orthorhombic AuAg2 (Fddd)
functional: rev-vdW-DF2
density of states within about 0.4 eV of the Fermi level: 0.289 states/eV per atom